DFT results

* InLaPt4 in F-43m, biaxially strained by +0.5% in the (001) plane: MACE-MPA-0 (machine-learned potential) volume per atom 19 Å³ per atom